Calculated properties

Within DFT (PBEsol), Ba₃Si₂ (P4₃2₁2, tetragonal) is found to have a lowest zone-center optical phonon frequency (negative if imaginary) of 33.26 cm⁻¹.